B<sub>4</sub>PN<sub>3</sub> (space group P-43m) / PET-MAD-S 1.6 (machine-learned potential) / formation energy -0.6 eV/atom
alpha-TiCl<sub>3</sub>, two-dimensional (2D) nanosheet, 2 layers thick / r²SCAN+D3(BJ) / electron affinity 5.1 eV
3R-WS<sub>2</sub>, two-dimensional (2D) nanosheet, 2 layers thick / PBE+D3(BJ) (remark: doubtful) / electron affinity 3.8 eV
Hf<sub>3</sub>ZrO<sub>8</sub> (space group P-4m2), Zr<sub>i</sub><sup>0</sup> center, 48-site supercell, all Δμ = 0 relative to the elemental phases / MACE-MPA-0 (machine-learned potential) / formation energy 2.6 eV
Cu<sub>3</sub>TaSe<sub>3</sub>S (space group R3m) / PET-OMAD-S+D3(BJ) (machine-learned potential) / volume 20 Å³/atom
Sn<sub>5</sub>SSe<sub>9</sub> (space group P3m1), Sb<sub>Se</sub> center (site 8 of 9), site fraction 1/27 / PBE+D3(BJ) / lattice constant a 3.851 Å / lattice constant c 29.34 Å / mean distance from the doped site to its 3 nearest neighbours 2.953 Å / change in volume per atom -0.558 %
InBPSb (space group R3m), neutral In vacancy, 28-atom cell, from the pure elements / PET-OMat-S (machine-learned potential) / formation energy 2.2 eV
HfS<sub>2</sub> (space group P6<sub>3</sub>mc), two-dimensional (2D) nanosheet, number of layers: 1 / r²SCAN+rVV10 / ionization energy 6.7 eV
antifluorite Na<sub>2</sub>Te, (110) surface plane, 7.8 Å thin film / DFT-LDA / ionization energy 4.8 eV
HgZnSe<sub>2</sub> (space group P6<sub>3</sub>mc) / Stillinger-Weber (force field) / lowest optical phonon at the zone centre (negative if imaginary) 31.10 cm⁻¹
MgCdZn<sub>2</sub>O<sub>4</sub> (space group Amm2), (010) surface plane, 11.8 Å thin film / PET-OMAD-S (machine-learned potential) / surface energy 2.4 J/m2
GaAlNAs (space group R3m), S<sub>As</sub> center, site fraction 1/7 / r2SCAN meta-GGA / density of states within about 0.4 eV of the Fermi level 0.067 states/eV per atom